DFT results

| Crystal | Space group | System | Theory | Remark | Result |
|---|---|---|---|---|---|
| tetragonal SrTiO3 | I4/mcm | Ce substituting for Ti, 1 in 8 | PBEsol | - | substitution energy 1.63 eV |
| cubic Laves phase Ir2U | - | Zr-for-U substitution (Zr_U), 1/8 substitution | PBEsol | - | density of states within about 0.4 eV of the Fermi level 1.659 states/eV per atom; spin polarisation near the Fermi level 29.54 %; largest spin moment on one atom 1.150 μB |
| lead hafnate | C2/m | (110)-oriented surface, film thickness 11.2 Å | HSE06 | - | ionization energy 5.59 eV |
| TaGeSb | - | (100) thin film, thickness ≈ 7 Å, indices referred to the ordered cell | r²SCAN | - | work function 4.45 eV |
| Ir4Mn | I4/m | - | BLYP | not the ground state | density of states within about 0.2 eV of the Fermi level 0.975 states/eV per atom; spin polarisation near the Fermi level 25.40 %; largest spin moment on one atom 2.800 μB |
| ordered CuIn0.5Al0.5O2 | Pmma | - | r²SCAN | - | lattice constant a 11.40 Å; lattice constant b 3.058 Å; lattice constant c 5.413 Å |
| ordered Sn0.0625Ge0.75Si0.1875 | Pm | P-for-Ge substitution (P_Ge) (site 9 of 12), 1/24 substitution | LDA | doubtful: it includes the strain energy of another functional's geometry | substitution energy 0.33 eV |
| manganese ditelluride | Pa-3 | - | BLYP | - | calculated band gap 0.00 eV |